DFT results

NO on NH-covered TiN(111) (θ = 1 ML NH, next-layer N sites), coverage 1.08 per nm², intact by vdW-DF2 (remark: not checked against measurements; an idealized termination; a bond of the surface opens) -> adsorption energy (negative if bound) -0.81 eV
gaseous GaFBr2 by r2SCAN+rVV10 -> dimerisation energy (per dimer, negative if bound) -1.71 eV
α-Al2O3 (R-3c), Os on Al's site, charge -1, atom: Al with 6 O at 1.79 to 2.01 Å, 3.3 Å from the defect by r2SCAN ΔSCF (remark: such values missed their lab check, which had only other elements) -> core-level Al 2p binding-energy shift (relative to the perfect crystal) -0.55 eV, initial-state part of the Al 2p shift (relative to the perfect crystal) -0.51 eV, final-state (screening) part of the Al 2p shift (relative to the perfect crystal) -0.04 eV
gallium nitride (P6$_{3}$mc), 1/6⟨2-203⟩ Frank–Shockley partial, Burgers vector 1/6⟨2-203⟩, line along ⟨11-20⟩, fault plane (0001), core structure: 5/7 ring, with every atom fourfold, dipole array with cores 16 Å apart by r2SCAN (remark: not checked against measurements) -> smallest bond angle (at the N core) 96 degrees, largest bond angle (at the N core) 132 degrees, lowest change in an atom's Voronoi volume from the bulk (at the N core) -11.1 %, highest change in an atom's Voronoi volume from the bulk (at the N core) 12.8 %
quartz (silica) (P3$_{2}$21), Si-site B adjacent to Cu at an interstitial site, charge -1, spin 1/2, about C2 symmetry, nucleus: Si with 4 O at 1.65 to 1.71 Å and 1 Cu at 2.34 Å, 2.34 Å from the atom with the most spin by PBEsol on HSE06 geometries (remark: this charge is never the stable one) -> net spin on the atom (in its Voronoi cell) 0.186 electrons
chlorine transfer from adsorbed Al(N(CH$_{3}$)$_{2}$)Cl to the Al-terminated Al$_{3}$Ti(110) surface leaving adsorbed Al(N(CH$_{3}$)$_{2}$) by optB88-vdW//rev-vdW-DF2 (remark: this method puts whole depositions too far uphill) -> reaction energy (each species adsorbed separately) 0.93 eV
the gas-phase reaction SiMe2(NH2)2 → SiMe(NH2)2 + Me by ωB97M(2)//PBE0-D3(BJ) -> bond dissociation enthalpy at 298 K 395.3 kJ/mol
reaction Ir(CH$_{2}$CHCHCH$_{2}$)* + O* → Ir* + CH$_{2}$CHCH(CH$_{2}$)O* on Ir(111) by RPBE//rev-vdW-DF2 (remark: this method puts whole depositions too far uphill) -> reaction energy (each species adsorbed separately) 1.40 eV
gaseous Al(CH3CH(CH3)O)(C2H5)2, 10 Pa in 100 Pa of N2 by unimolecular rate theory on r2SCAN-D4//PBE0-D3(BJ) (remark: the same calculation in ωB97M-V missed its lab check on main-group rates) -> log10 of the total one-step unimolecular decomposition rate in s⁻¹ (100 °C) -6.3, log10 of the total one-step unimolecular decomposition rate in s⁻¹ (200 °C) -2.1, log10 of the total one-step unimolecular decomposition rate in s⁻¹ (300 °C) 0.6, log10 of the total one-step unimolecular decomposition rate in s⁻¹ (400 °C) 2.5, temperature at which the total one-step unimolecular decomposition rate reaches 0.01 s⁻¹ 205 °C
Si(100)-(2×1):H with one H on each dimer atom, etch step (*Si)2(*SiH)SiH + H(g) → (*Si)(*SiH)SiH2 + *Si• (H• breaking the Si-Si back bond), 1.18 nm² cell by r2SCAN+rVV10 (remark: not checked against measurements) -> reaction energy (from the separated reactants to the product) -0.99 eV
the reaction NCCN* → CCN* + N* on Rh(211) by harmonic transition-state theory on rev-vdW-DF2 (remark: this method missed its lab check on barriers) -> log10 of the forward rate constant in s⁻¹ (200 °C) 3.3, log10 of the forward rate constant in s⁻¹ (300 °C) 5.2, log10 of the forward rate constant in s⁻¹ (400 °C) 6.5, log10 of the backward rate constant in s⁻¹ (300 °C, per site at unit coverages) -1.8
non-crystalline In–Ga–Zn oxide with [In]:[Ga]:[Zn] = 3:1:2, In atom (neighbours O at 2.08, 2.13, 2.27, 2.29 and 2.32 Å; H at 1.95 Å; nearest metal Zn at 3.18 Å; 1.95 Å from the defect) at an O vacancy holding one H (charge +1; as H on metal; the missing O was bonded to 4 In; nearest metals In at 2.1 Å, In at 2.3 Å, In at 2.3 Å, In at 2.5 Å and Ga at 3.5 Å) by LAK ΔSCF on r2SCAN geometries (remark: not checked against measurements; a learned potential made the glass; without the cell's charged background, about 0.2 eV higher per unit of positive charge) -> core-level In 3d binding-energy shift (relative to its element's mean in the defect-free film) 0.29 eV
single Bi adatom on a free-standing pristine 1T-SnS$_{2}$ monolayer by rev-vdW-DF2 on r2SCAN+rVV10 geometries (remark: the same calculation in r2SCAN+rVV10 missed its lab check; may not be converged) -> binding energy (at its deepest site, against the free atom, positive if bound) 1.97 eV, energy relative to the free atom (at the transition state for passing through) 1.68 eV
gas-phase ion-pair formation e⁻ + SnMe(NH2)2 → SnMe(NH2)⁺ + NH2⁻ + e⁻ by B2GP-PLYP-D3(BJ)//ωB97X-D3(BJ) (remark: not checked against measurements) -> thermochemical threshold energy at 0 K 8.89 eV
clean hexagonal La$_{2}$O$_{3}$(0001) surface, reaction La* + Hhfac(g) → La(hfac)* + H* (on O) at a top La atom (originally bonded to 6 O), 1.20 nm² cell by HSE06-D3(BJ)//r2SCAN+rVV10 (remark: not checked against measurements) -> reaction energy of the ligand's uptake -2.34 eV
isolated Ge⁰–Sr⁰ atom pair, lowest electronic state found, head-on collision, by centre-of-mass energy by scalar-relativistic MP2 (remark: not checked against measurements) -> distance of closest approach (at 1 eV) 2.260 Å, distance of closest approach (at 3 eV) 2.022 Å, distance of closest approach (at 10 eV) 1.693 Å, distance of closest approach (at 30 eV) 1.404 Å, distance of closest approach (at 100 eV) 1.098 Å, distance of closest approach (at 300 eV) 0.838 Å
InGaZnO$_{4}$ with an amorphous structure, In atom (neighbours O at 2.00, 2.01, 2.03 and 2.09 Å; nearest metal Zn at 3.04 Å; 1.96 Å from the defect) at an O vacancy (charge +2; the missing O was bonded to 2 In and 1 Zn; nearest metals In at 2.0 Å, In at 2.1 Å, Zn at 2.8 Å, Zn at 3.5 Å and Ga at 3.6 Å) by r2SCAN (remark: such values missed their lab check, which had only other elements; a learned potential made the glass; includes a lasting rearrangement of the glass) -> quadrupole coupling C_Q of ¹¹⁵In -319 MHz, field-gradient asymmetry η 0.34
Al(CH$_{2}$CHCH$_{2}$)I$_{2}$* → Al(CH$_{2}$CHCH$_{2}$)I* + I* on Al/Rh-terminated RhAl(110) by RPBE//rev-vdW-DF2 (remark: this method puts whole depositions too far uphill) -> reaction energy (each species adsorbed separately) -0.03 eV
non-crystalline In–Ga–Zn oxide with [In]:[Ga]:[Zn] = 5:1:6, O atom (neighbours Zn at 2.01 Å (which has 5 O), In at 2.12 Å (6 O), In at 2.17 Å (6 O), In at 2.23 Å (5 O); 2.52 Å from the defect) at an O vacancy holding two H (charge 0; as two H on metals; the missing O was bonded to 1 In, 1 Ga and 1 Zn; nearest metals Zn at 1.9 Å, Ga at 1.9 Å, In at 2.3 Å, Zn at 3.4 Å and Zn at 3.5 Å) by HSE06 ΔSCF on r2SCAN geometries (remark: not checked against measurements; a learned potential made the glass) -> core-level O 1s binding-energy shift (relative to its element's mean in the defect-free film) -0.37 eV
the reaction CH2C(C)CHO* → CH2C(C)CO* + H* on Ru(10-15) by harmonic transition-state theory on r2SCAN+rVV10//rev-vdW-DF2 (remark: the same calculation in rev-vdW-DF2 missed its lab check on barriers) -> log10 of the forward rate constant in s⁻¹ (200 °C) 9.6, log10 of the forward rate constant in s⁻¹ (300 °C) 10.2, log10 of the forward rate constant in s⁻¹ (400 °C) 10.6, log10 of the backward rate constant in s⁻¹ (300 °C, per site at unit coverages) 6.8
gaseous C2F5COF, name: pentafluoropropionyl fluoride by ωB97X-D3(BJ) -> zero-point energy 1.067 eV
N replacing O in the TaN(001) / a-SiO$_{2}$ / TaN(001) stack with 4.0 O atoms per nm² in excess, 2.3 Å from the electrode's outer plane at interface 1, at a site bonded to 1 Si + 1 Ta, 8.0×10¹³ per cm² by LAK (remark: one site in one model; not checked against measurements) -> formation energy at the electrode's Fermi level (against N2 molecules and O2 molecules) 2.80 eV
N on O's site in a stack of orthorhombic Hf0.5Zr0.5O2 between TiN(111) electrodes, 8.8 Å from the electrode's outer plane at interface 2, in the orthorhombic Hf0.5Zr0.5O2, at a site bonded to 2 Hf + 1 Zr, 6.3×10¹³ per cm² by HSE06 (remark: one site in one model; run without spin; not checked against measurements) -> formation energy at the electrode's Fermi level (against N2 molecules and O2 molecules) 2.67 eV
amorphous In-Ga-Zn oxide (In:Ga:Zn = 2:1:1), O atom (bonded to 2 In and 1 Zn; to 3 In and 1 Zn without the defect; 2.42 Å from the defect) at an O vacancy (charge 0; the missing O was bonded to 4 In; nearest metals In at 1.9 Å, In at 2.2 Å, In at 2.6 Å, In at 2.7 Å and Zn at 3.2 Å) by HSE06 on r2SCAN geometries (remark: such values missed their lab check; a learned potential made the glass) -> quadrupole coupling C_Q of ¹⁷O 3.88 MHz